Simulation summary

Al2GaO6Sc [I-42m] was studied in MACE-MPA-0 (machine-learned potential) (remark: without LO-TO splitting), where its top optical phonon equals 1007 cm-1.
MgO4Zn3 [Cm] (+1.2% (100) biaxial strain) was studied in DFT-PBEsol (remark: without LO-TO splitting), where its top optical phonon equals 533 cm-1.